Calculated properties

compound, system, theory, remark, initial-state O 1s core-level shift (CLS) from the mean O binding energy in the defect-free film [eV], "ΔE_B(O 1s, initial state) with respect to the same site in the defect-free cell [eV]"
amorphous InGaZnO4, "O atom (bonded to 1 In and 3 Zn; 3.38 Å from the defect) at an O vacancy (charge +2; the missing O was bonded to 2 Ga and 1 Zn; nearest metals Zn at 1.8 Å, Ga at 2.2 Å, Ga at 2.3 Å, Zn at 2.9 Å and Zn at 3.4 Å)", r2SCAN, "not checked against measurements; a learned potential made the glass; without the cell's charged background, about 0.2 eV higher per unit of positive charge; with the core hole its sign may differ", -0.20, -0.52